Calculated properties

The O_N–Mg_B complex in h-boron nitride (at the measured lattice, charge -1, spin 1/2, about Cs symmetry, nucleus: N with 3 B at 1.44 to 1.51 Å and 1 Mg at 2.29 Å, 1.51 Å from the atom with the most spin) was studied in HSE, where its ¹⁴N principal hyperfine coupling constant (smallest in magnitude) equals 16.8 MHz, its principal component of A(¹⁴N) with the second-largest magnitude equals 17.0 MHz, its largest-magnitude principal value of the ¹⁴N hyperfine tensor equals 23.0 MHz and its core-polarization contribution to the ¹⁴N isotropic hyperfine coupling constant equals -1.09 MHz.